DFT results

Calculations on PbTi2SnO6 (Amm2) with hybrid DFT (HSE06) yield a longest distance from Pb to its first shell of neighbours of 2.706 Å.